First-principles data

We ran HSE06 on r2SCAN geometries on an O atom (neighbours Zn at 2.09 Å (which has 4 O), In at 2.16 Å (5 O), In at 2.17 Å (6 O), In at 2.22 Å (5 O); 2.58 Å from the defect) at an O vacancy holding one H (charge +1; as H on metal; the missing O was bonded to 3 In and 1 Zn; nearest metals In at 2.1 Å, In at 2.3 Å, Zn at 2.4 Å, In at 2.7 Å and Zn at 3.1 Å) in amorphous In-Ga-Zn oxide (In:Ga:Zn = 4:2:3) (remark: such values missed their lab check; a learned potential made the glass) and found that its quadrupole coupling C_Q of ¹⁷O is -2.66 MHz and its field-gradient asymmetry η is 0.62.
We ran HSE06 on r2SCAN geometries on an O vacancy holding two H (charge +1; as H2; the missing O was bonded to 2 In, 1 Ga and 1 Zn; nearest metals Ga at 2.0 Å, Zn at 2.6 Å, In at 2.8 Å, In at 3.1 Å and In at 3.6 Å) in amorphous indium gallium zinc oxide with an atomic ratio of In:Ga:Zn = 3:2:1 (remark: not checked against measurements; a learned potential made the glass; it may ionize in a larger cell; this form is never the stable one in HSE06) and found that its standard deviation of the whole ESR pattern from In, Ga and H hyperfine splittings is 120.9 mT, its standard deviation of the whole ESR pattern from In, Ga and H hyperfine splittings (without the nucleus that adds most) is 46.4 mT and its participation ratio of the spin (as a share of a cell of about 170 atoms) is 0.022.
We ran RPBE//r2SCAN+rVV10 on the reaction O-H* + O-GaMe2* → (O)2GaMe* + CH4 (later ligand exchange; following O-H* + GaMe3 → O-GaMe2* + CH4; the grafted Ga is bonded to one O and one OH of the surface) on hydroxylated wurtzite ZnO(0001) (5.6 bridging OH nm⁻²) (1.08 nm² surface cell) (remark: not checked against measurements; may be largely strain; the polar slab has an unscreened field) and found that its reaction energy (to the separated products) is 0.01 eV, its reaction energy (to the adsorbed products, before desorption) is 0.19 eV and its desorption energy of the gaseous product is -0.18 eV.
When an O vacancy in a stack of monoclinic HfO2(010) between Mo(110) electrodes with 5.6 more O per nm² (9.5 Å from the electrode's outer plane at interface 2, in the monoclinic HfO2, at a site bonded to 4 Hf, 9.4×10¹³ per cm²) is calculated with r2SCAN (remark: one site in one model; not checked against measurements), the formation energy at the electrode's Fermi level (against O2 molecules) is 6.78 eV, the scavenging energy to move this site's O into the electrode (negative if favourable) (between the electrode's inner atoms) is 5.93 eV and the energy to move this site's O to the nearer interface (negative if favourable) is 2.80 eV.
When the gas-phase ion-pair formation e⁻ + BBrI2 → BI2⁺ + Br⁻ + e⁻ is calculated with r2SCAN-D4//ωB97X-D3(BJ) (remark: not checked against measurements), the thermochemical threshold energy at 0 K is 7.63 eV.
When the 180° domain wall on (31-40) in wurtzite InN (an IDB* with a kink every 3½ cells, whose step moves those kinks, at -2% biaxial strain across the polar axis) is calculated with HSE06 on r2SCAN+rVV10 geometries (remark: not checked against measurements), the wall energy is 249.9 mJ/m² and the barrier for the whole wall to move one step is 126.4 mJ/m².
We ran PBEsol on a periodically ordered alloy containing 1 C_Ga per 8 Ga lattice sites in GaAs (F-43m) (Ga7CAs8 (F-43m), uncharged cell, stretched in the [111] direction with all other strains free to relax) and found that its true tensile stress (at 12.5% tensile strain) is 7.88 GPa, its true tensile stress (at 13.1% tensile strain) is 8.15 GPa, its true tensile stress (at 13.8% tensile strain) is 8.41 GPa, its true tensile stress (at 15% tensile strain) is 8.91 GPa, its true tensile stress (at 17.5% tensile strain) is 9.65 GPa and its true tensile stress (at 20% tensile strain) is 9.95 GPa.
We ran rev-vdW-DF2 on the band of the rock of GeH3 bonded to Ge (4 modes per cell) at the reacting site after the step Ge2H6(g) → GeH3* + GeH3* (at neighbouring atoms of two dimers in one row (bare Ge and bare Ge)) on Si (001) (2×1 phase, H-capped elsewhere) (cell area 2.4 nm²) (remark: the product may have lower forms) and found that its harmonic wavenumber (intensity-weighted mean) is 441 cm-1.
When the surface reaction PH_ads → H_ads + P_ads on the Si termination of IrSi(011) (cell parameters b < a < c) is calculated with optB88-vdW//rev-vdW-DF2 (remark: not checked against measurements), the reaction energy (each species adsorbed separately) is 0.24 eV.
When CCHCHCHC/Mo5Si3(110) (Si-terminated) is calculated with r2SCAN+rVV10//rev-vdW-DF2 (remark: the same calculation in rev-vdW-DF2 missed its lab check), the formation energy (against CH4(g) and H2(g)) is 6.26 eV.
When a free pair of neutral chlorine and yttrium atoms (lowest electronic state found, unrestricted calculation) is calculated with scalar-relativistic r2SCAN, the expectation value of S² (0.5 Å apart) is 0.00, the expectation value of S² (0.6 Å apart) is 0.00, the expectation value of S² (0.7 Å apart) is 0.00, the expectation value of S² (0.8 Å apart) is 0.00, the expectation value of S² (0.9 Å apart) is 0.00 and the expectation value of S² (1 Å apart) is 6.00.
We ran HSE06 + Boltzmann transport with a constant mean free path on cubic YCu4In (F-43m) (structure optimized with r2SCAN) (remark: the same calculation in r2SCAN missed its lab check; its Fermi surface is small, so slight doping could change this greatly) and found that its apparent carrier density from the size of the mean Hall coefficient at 295 K is 0.0215 ×10²² cm⁻³ and its Hall mobility at 295 K per nm of mean free path is 4.53 cm²/(V s).
When an extra Ru atom in amorphous TiO2 (charge +4, mean over cells) is calculated with r2SCAN (remark: a learned potential made the glass), the Bader charge of Ru (at the start of migration) is 1.85 e, the net spin moment (at the start of migration) is 1.3 μB, the distance from Ru to its nearest atom (at the start of migration) is 1.90 Å and the strain energy of the glass (at the start of migration) is 6.00 eV.
We ran LAK on r2SCAN geometries on an O atom (bonded to 2 In and 2 Zn at 1.97 to 2.15 Å) in amorphous In-Zn-O with In:Zn = 1:1 (non-defective cell, melt-quench realization 4) (remark: such values missed their lab check; a learned potential made the glass; the sign means little, as η is near 1) and found that its quadrupole coupling C_Q of ¹⁷O is 2.93 MHz.
When H2O on Al/Ni-terminated NiAl(110) with 10.7 preadsorbed O atoms/nm² (surface cell area 0.94 nm²) is calculated with rev-vdW-DF2 (remark: the surface itself rearranges), the net Bader charge on the adsorbate is 0.01 e, the work function change on adsorption is -1.10 eV and the highest harmonic wavenumber of the adsorbate is 3629 cm-1.
When an ordered monolayer of the silanetriol C6H8O3Si (O-H* + R-Si(OH)3 → O-Si(OH)2R* + H2O, R = phenyl) on β-Si3N4(0001) with 6.0 OH and 6.0 NH per nm² (2 molecules per nm², 1 per cell) is calculated with rev-vdW-DF2 (remark: this kind of calculation missed its lab check; such changes were mostly too negative; the silanes aren't cross-linked), the change in work function on coating (the step in the vacuum level, with no band bending) is -2.02 eV.
We ran ωB97M-V/SMD//B3LYP-D4 on Si–C bond cleavage in Si(OH)3-CH2CH2SiH3 (SiC or SiCO cluster model) via acid hydrolysis with H3O⁺ in water (extra explicit H2O: 3, etchant: 1 mol/L, mechanism: dissociative) (remark: this method missed its lab check; probably too high, as the hydronium must stay beside the bond) and found that its Gibbs energy barrier at 25 °C (largest rise from the reactants or any minimum reached first) is 188.9 kJ/mol, its log10 of the Eyring rate per bond in s⁻¹ (25 °C, 1 mol/L of etchant) is -20.3 and its log10 of the second-order Eyring rate constant per bond in L mol⁻¹ s⁻¹ (25 °C, dilute limit) is -20.3.
When one Sr adatom on unsupported graphene with a four-atom hole (a C and its three first neighbours) whose 6 dangling bonds are each passivated by one H is calculated with RPBE on r2SCAN+rVV10 geometries (remark: not checked against measurements; leaving the opening costs more), the barrier to pass through the sheet from where it lands is 0.98 eV.
We ran r2SCAN+rVV10 on layered hexagonal (held flat) AlN with B on 12.5% of the cation sites and Y on 12.5% of the cation sites (stress-free, one quasi-random Al36B6Y6N48 cell) and found that its effective coordination number of N is 3.2 and its mean bond length of N is 1.820 Å.
We ran r2SCAN on an O vacancy near the interface of amorphous HfO2 on amorphous InGa3Zn2O8 (2.0 Å into the amorphous HfO2 from interface 1, at a site bonded to 3 Hf + 1 Zn) (remark: one site in one model; shallow levels aren't counted; includes a wider rearrangement of the stack; a lower structure may be missing) and found that its stable charge across the gap of amorphous InGa3Zn2O8 is 2 e.
We ran rev-vdW-DF2 on the reaction Cu(Cp)* + O* → Cu* + cyclo[CH(O)CHCHCHCH]* on Cu(111) (remark: this method puts whole depositions too far uphill) and found that its reaction energy (each species adsorbed separately) is 0.81 eV.
We ran PBEsol + Landauer transport on the asymmetric 92° grain boundary (1 1 1)/(-1 5 -4) in C49 ZrSi2 (remark: the same calculation in r2SCAN missed its lab check on pure metals' clean boundaries; a lower structure may exist) and found that its specific resistance is 4.58 fΩ m², its mean electron reflection probability (incident from the (1 1 1) grain) is 60.1 %, its mean electron reflection probability (incident from the (-1 5 -4) grain) is 63.6 % and its Landauer conductance per area is 0.1351 ×10¹⁵ S/m².
When the aqueous cleavage of the In-N bond of [In(OH)3-NH2]⁻ (a cluster model of InN in an alkali) by F⁻ (microsolvated by 3 extra waters, 1 mol/L etchant, metal binds the entering ligand first) is calculated with ωB97M-V/SMD//B3LYP-D4 (remark: this method missed its lab check; continuum solvation is poor at so high a charge; the metal has fewer neighbors than in many solids, so may react far more easily than its film; the metal may hold too few waters; ωB97M-V's barriers on metals are below measured ones), the Gibbs energy barrier at 25 °C (largest rise from the reactants or any minimum reached first) is 26.7 kJ/mol and the log10 of the Eyring rate per bond in s⁻¹ (25 °C, 1 mol/L of etchant) is 8.1.
We ran transition-state theory on HSE06-D3(BJ)//r2SCAN+rVV10 on the etch step (*Ge)(*GeH)2GeH + MeOH(g) → (*Ge)(*GeH)2Ge(OCH3) + H2(g) (MeOH replacing H) on H/Ge(110) at a coverage of one H on every top-layer Ge atom (1.36 nm² surface cell) (remark: r2SCAN+rVV10 missed its lab check on barriers) and found that its log10 of the rate of crossing the barrier in s⁻¹ (from the gas at 1 Torr, per free site, 25 °C) is -23.3, its log10 of the rate of crossing the barrier in s⁻¹ (from the gas at 1 Torr, per free site, 250 °C) is -12.3, its log10 of the rate of crossing the barrier in s⁻¹ (from the gas at 1 Torr, per free site, 600 °C) is -6.3, its log10 of the rate constant of crossing the barrier in s⁻¹ (from the adsorbed state, 25 °C) is -16.6 and its log10 of the rate constant of crossing the barrier in s⁻¹ (from the adsorbed state, 250 °C) is -4.5.